{"compound": "Tl2TiO3", "space_group": "Pnma", "method": "r²SCAN+U", "net spin moment [Bohr magnetons per atom]": 0.00}